Compound	Symmetry	System	Method	Remark	Result
AgCuIn2Se4	I-4	holes	HSE06 with spin–orbit coupling	-	peak thermoelectric power factor per relaxation time at room temperature for a thermopower magnitude of 100 μV/K or more 7.1 ×10¹⁰ W/(m K² s)
Sn3O4	P42/mbc	electrons	r2SCAN with spin–orbit coupling	-	maximum power factor per unit relaxation time (PF/τ) at room temperature 6.8 ×10¹⁰ W/(m K² s)
molybdenum(IV) telluride	P-6m2	electrons	HSE06 with spin–orbit coupling	-	maximum power factor per unit relaxation time (PF/τ) at room temperature 24 ×10¹⁰ W/(m K² s); maximum power factor per unit relaxation time (PF/τ) at 600 K 54 ×10¹⁰ W/(m K² s); maximum power factor per unit relaxation time (PF/τ) at 900 K 74 ×10¹⁰ W/(m K² s)
CuAuSe4	P21/m	holes	HSE06 with spin–orbit coupling	-	maximum power factor per unit relaxation time (PF/τ) at 600 K 18 ×10¹⁰ W/(m K² s); maximum power factor per unit relaxation time (PF/τ) at 900 K 35 ×10¹⁰ W/(m K² s)
MnAlSi	Pnma	electrons	HSE06 with spin–orbit coupling	-	maximum power factor per unit relaxation time (PF/τ) at room temperature 19 ×10¹⁰ W/(m K² s); maximum power factor per unit relaxation time (PF/τ) at 600 K 53 ×10¹⁰ W/(m K² s); maximum power factor per unit relaxation time (PF/τ) at 900 K 80 ×10¹⁰ W/(m K² s)
GeAs4Se7	P-3m1	holes	r2SCAN with spin–orbit coupling	The undoped crystal's own electrons and holes change the coefficient by 10 μV/K or more up to 10¹⁹ per cm³ at 600 K and up to 10²⁰ at 900 K, and the second set's often at heavier doping and lower temperature too. Those values, of which some even have their sign reversed, hang on the gap, and on giving electrons and holes the same relaxation time. r2SCAN usually makes a gap too narrow. HSE06 gives these bands a gap of 0.66 eV	maximum power factor per unit relaxation time (PF/τ) at room temperature 24 ×10¹⁰ W/(m K² s); maximum power factor per unit relaxation time (PF/τ) at 600 K 34 ×10¹⁰ W/(m K² s); maximum power factor per unit relaxation time (PF/τ) at 900 K 44 ×10¹⁰ W/(m K² s)
Ca3(BO3)P	P63/mmc	electrons	HSE06 with spin–orbit coupling	-	maximum power factor per unit relaxation time (PF/τ) at room temperature 14 ×10¹⁰ W/(m K² s); maximum power factor per unit relaxation time (PF/τ) at 600 K 41 ×10¹⁰ W/(m K² s); maximum power factor per unit relaxation time (PF/τ) at 900 K 63 ×10¹⁰ W/(m K² s)
Ba2BN2F	Pnma	holes	r2SCAN with spin–orbit coupling	-	maximum power factor per unit relaxation time (PF/τ) at 900 K 27 ×10¹⁰ W/(m K² s)
LiH2C5O4	P-1	holes	HSE06 with spin–orbit coupling	The holes are so heavy that they may hop rather than move in bands, which the calculation assumes	maximum power factor per unit relaxation time (PF/τ) at room temperature 5.7 ×10¹⁰ W/(m K² s); maximum power factor per unit relaxation time (PF/τ) at 600 K 5.9 ×10¹⁰ W/(m K² s); maximum power factor per unit relaxation time (PF/τ) at 900 K 5.9 ×10¹⁰ W/(m K² s)
Sr3SnSe4	P4/mmm	holes	HSE06 with spin–orbit coupling	-	peak thermoelectric power factor per relaxation time at 900 K for a thermopower magnitude of 100 μV/K or more 23 ×10¹⁰ W/(m K² s)
VRuAs	F-43m	electrons	HSE06 with spin–orbit coupling	-	maximum power factor per unit relaxation time (PF/τ) at 900 K 140 ×10¹⁰ W/(m K² s)
tetraindium triselenide	Pnnm	electrons	HSE06 with spin–orbit coupling	-	peak thermoelectric power factor per relaxation time at 900 K for a thermopower magnitude of 100 μV/K or more 32 ×10¹⁰ W/(m K² s)